DFT results

compound, symmetry, method, result
half-Heusler BiPdLa, -, r2SCAN with spin-orbit coupling, ΔSO (r2SCAN+SOC) 0.880 eV; valence-band-edge spin splitting calculated with r²SCAN 1 meV; r²SCAN spin-splitting energy ΔE at the CBM 34 meV; valley splitting Δv of the valence band edge at the r²SCAN level 0.000 meV
PbLi5, P-3m1, r2SCAN meta-GGA, vF (rms) 6.01 10⁵ m/s; ratio of the second-smallest to the smallest plasma frequency 1.0
InMg2Li2, R-3m, r2SCAN meta-GGA, solar absorptance of a flat surface 28 %; localised surface plasmon Q factor (−ε1/ε2) for 250 nm light 2.68; optical reflectance for 250 nm light 77 %; visible light transmittance of a film 10 nm thick 16 %
LiSrSb, P63/mmc, r2SCAN+rVV10, lowest zone-center optical phonon frequency 81 1/cm; maximum phonon frequency ω_max at Γ (with NAC) 386 1/cm; average polar-mode frequency ⟨ω⟩ 90 1/cm